Ti3AgS6 (space group P-31c), Se on the S site, 1 in every 24 substituted
functional: HSE06
substitutional energy: 0.32 eV

NbVO5 (space group C2), neutral vanadium on the Nb site, 28-atom host supercell
functional: HSE06
computed largest eigenvalue gap in the neighborhood of the Fermi level: 2.792 eV
computed highest occupied to lowest unoccupied eigenvalue gap: 2.792 eV